{"compound": "reduced-density amorphous InGaZnO4 (ρ = 5.53 g cm⁻³)", "system": "O atom (bonded to 4 In; 3.49 Å from the defect) at interstitial H (charge +1; as a hydroxyl; nearest metals In at 2.6 Å, In at 2.6 Å, In at 2.7 Å, Ga at 2.8 Å and Ga at 2.8 Å)", "method": "r2SCAN meta-GGA", "remark": "not checked against measurements; a learned potential made the glass; includes a lasting rearrangement of the glass; without the cell's charged background, about 0.2 eV higher per unit of positive charge; with the core hole its sign may differ", "initial-state chemical shift of the O 1s binding energy from its mean in the defect-free film [eV]": 0.23, "change in the atom's initial-state O 1s binding energy on introducing the defect [eV]": 0.18}
{"compound": "amorphous In-Ga-Zn oxide (In:Ga:Zn = 3:1:2)", "system": "O atom (bonded to 1 In, 1 Ga and 1 Zn; 3.70 Å from the defect) at an O vacancy holding one H (charge +1; as H on metal; the missing O was bonded to 3 In; nearest metals In at 2.1 Å, In at 2.2 Å, In at 2.6 Å, Zn at 3.3 Å and Zn at 3.5 Å)", "method": "r2SCAN meta-GGA", "remark": "not checked against measurements; a learned potential made the glass; without the cell's charged background, about 0.2 eV higher per unit of positive charge; with the core hole its sign may differ", "initial-state chemical shift of the O 1s binding energy from its mean in the defect-free film [eV]": 0.17, "change in the atom's initial-state O 1s binding energy on introducing the defect [eV]": -0.03}
{"compound": "amorphous 2:1:1 indium-gallium-zinc oxide", "system": "O atom (neighbours In at 2.09 Å (which has 5 O), In at 2.11 Å (5 O), In at 2.19 Å (6 O); H at 2.28 Å; 2.28 Å from the defect) at an O vacancy holding two H (charge 0; as two H on metals; the missing O was bonded to 1 In, 1 Ga and 1 Zn; nearest metals Zn at 1.5 Å, Ga at 2.0 Å, In at 2.2 Å, Ga at 2.8 Å and Zn at 3.7 Å)", "method": "r2SCAN meta-GGA", "remark": "not checked against measurements; a learned potential made the glass; with the core hole its sign may differ", "initial-state chemical shift of the O 1s binding energy from its mean in the defect-free film [eV]": -0.37, "change in the atom's initial-state O 1s binding energy on introducing the defect [eV]": -0.60}
{"compound": "amorphous In-Zn oxide (In:Zn = 1:3)", "system": "O atom (bonded to 3 In and 1 Zn; 2.93 Å from the defect) at an O vacancy holding one H (charge +1; as H on metal; the missing O was bonded to 2 In and 2 Zn; nearest metals In at 2.1 Å, Zn at 2.2 Å, In at 2.5 Å, Zn at 2.7 Å and Zn at 2.7 Å)", "method": "r2SCAN meta-GGA", "remark": "not checked against measurements; a learned potential made the glass; without the cell's charged background, about 0.2 eV higher per unit of positive charge; with the core hole its sign may differ", "initial-state chemical shift of the O 1s binding energy from its mean in the defect-free film [eV]": -0.11, "change in the atom's initial-state O 1s binding energy on introducing the defect [eV]": 0.04}
{"compound": "amorphous 2:1:2 indium-gallium-zinc oxide", "system": "O atom (bonded to 3 In; 2.75 Å from the defect) at an O vacancy holding two H (charge 0; as two H on metals; the missing O was bonded to 3 In and 1 Ga; nearest metals Ga at 1.9 Å, In at 2.3 Å, In at 2.6 Å, In at 2.6 Å and Ga at 3.3 Å)", "method": "r2SCAN meta-GGA", "remark": "not checked against measurements; a learned potential made the glass; with the core hole its sign may differ", "initial-state chemical shift of the O 1s binding energy from its mean in the defect-free film [eV]": -0.22, "change in the atom's initial-state O 1s binding energy on introducing the defect [eV]": 0.24}
{"compound": "amorphous In-Ga-Zn oxide (In:Ga:Zn = 2:3:1)", "system": "O atom (neighbours Ga at 1.84 Å (which has 3 O), Ga at 1.89 Å (4 O), Ga at 2.04 Å (6 O); 2.95 Å from the defect) at an O vacancy holding one H (charge +1; as H on metal; the missing O was bonded to 1 In and 2 Ga; nearest metals Ga at 1.7 Å, In at 2.0 Å, Ga at 2.8 Å, Ga at 2.9 Å and Ga at 3.3 Å)", "method": "r2SCAN meta-GGA", "remark": "not checked against measurements; a learned potential made the glass; without the cell's charged background, about 0.2 eV higher per unit of positive charge; with the core hole its sign may differ", "initial-state chemical shift of the O 1s binding energy from its mean in the defect-free film [eV]": -0.07, "change in the atom's initial-state O 1s binding energy on introducing the defect [eV]": -0.36}
{"compound": "amorphous form of In2O3", "system": "O atom (bonded to 4 In; 2.58 Å from the defect) at an O vacancy holding two H (charge 0; as two H on metals; the missing O was bonded to 4 In; nearest metals In at 2.0 Å, In at 2.2 Å, In at 2.3 Å, In at 2.6 Å and In at 3.7 Å)", "method": "r2SCAN meta-GGA", "remark": "not checked against measurements; a learned potential made the glass; with the core hole its sign may differ", "initial-state chemical shift of the O 1s binding energy from its mean in the defect-free film [eV]": -0.05, "change in the atom's initial-state O 1s binding energy on introducing the defect [eV]": -0.05}
{"compound": "amorphous Ga2O3", "system": "O atom (bonded to 3 Ga; 2.43 Å from the defect) at an O vacancy (charge +2; the missing O was bonded to 4 Ga; nearest metals Ga at 1.9 Å, Ga at 2.1 Å, Ga at 2.4 Å, Ga at 2.6 Å and Ga at 3.1 Å)", "method": "r2SCAN meta-GGA", "remark": "not checked against measurements; a learned potential made the glass; without the cell's charged background, about 0.2 eV higher per unit of positive charge; with the core hole its sign may differ", "initial-state chemical shift of the O 1s binding energy from its mean in the defect-free film [eV]": 0.34, "change in the atom's initial-state O 1s binding energy on introducing the defect [eV]": 0.47}
{"compound": "amorphous In-Zn-O with In:Zn = 1:1", "system": "O atom (bonded to 3 In; 2.57 Å from the defect) at an O vacancy (charge 0; the missing O was bonded to 4 In; nearest metals In at 1.7 Å, In at 2.2 Å, In at 2.3 Å, In at 2.6 Å and Zn at 3.1 Å)", "method": "r2SCAN meta-GGA", "remark": "not checked against measurements; a learned potential made the glass; includes a lasting rearrangement of the glass; with the core hole its sign may differ", "initial-state chemical shift of the O 1s binding energy from its mean in the defect-free film [eV]": -0.31, "change in the atom's initial-state O 1s binding energy on introducing the defect [eV]": -0.07}
{"compound": "amorphous In-Ga-O with In:Ga = 1:2", "system": "O atom (bonded to 3 In and 1 Ga; 3.43 Å from the defect) at an O vacancy (charge 0; the missing O was bonded to 2 In and 1 Ga; nearest metals Ga at 1.6 Å, In at 1.9 Å, In at 2.4 Å, Ga at 3.0 Å and Ga at 3.4 Å)", "method": "r2SCAN meta-GGA", "remark": "not checked against measurements; a learned potential made the glass; with the core hole its sign may differ", "initial-state chemical shift of the O 1s binding energy from its mean in the defect-free film [eV]": 0.14, "change in the atom's initial-state O 1s binding energy on introducing the defect [eV]": -0.16}
{"compound": "amorphous 5:1:3 indium-gallium-zinc oxide", "system": "O atom (bonded to 2 In, 1 Ga and 1 Zn; 2.85 Å from the defect) at an O vacancy holding one H (charge +1; as H on metal; the missing O was bonded to 3 In and 1 Ga; nearest metals Ga at 1.8 Å, In at 2.2 Å, In at 2.3 Å, In at 2.3 Å and In at 3.4 Å)", "method": "r2SCAN meta-GGA", "remark": "not checked against measurements; a learned potential made the glass; without the cell's charged background, about 0.2 eV higher per unit of positive charge; with the core hole its sign may differ", "initial-state chemical shift of the O 1s binding energy from its mean in the defect-free film [eV]": 0.09, "change in the atom's initial-state O 1s binding energy on introducing the defect [eV]": 0.05}
{"compound": "amorphous In-Ga-O with In:Ga = 2:1", "system": "O atom (bonded to 4 In; 3.00 Å from the defect) at interstitial H (charge +1; as a hydroxyl; nearest metals In at 2.4 Å, In at 2.6 Å, In at 2.7 Å, In at 2.7 Å and Ga at 2.9 Å)", "method": "r2SCAN meta-GGA", "remark": "not checked against measurements; a learned potential made the glass; without the cell's charged background, about 0.2 eV higher per unit of positive charge; with the core hole its sign may differ", "initial-state chemical shift of the O 1s binding energy from its mean in the defect-free film [eV]": -0.21, "change in the atom's initial-state O 1s binding energy on introducing the defect [eV]": 0.08}